Calculated properties

Q: What does r2SCAN+rVV10 give for a 3-atom Zn cluster on Si(111), with one H on each top Si atom (lowest form found, unreacted with the surface) (remark: this method missed its lab check)?
A: The Eb/n relative to isolated adatoms (positive = attractive) is 0.23 eV, the E_detach (one atom to an isolated adatom) is 0.53 eV, the formation energy per metal atom (reference: bulk metal) is 1.36 eV and the binding energy per atom relative to free atoms (positive = bound) is 0.33 eV.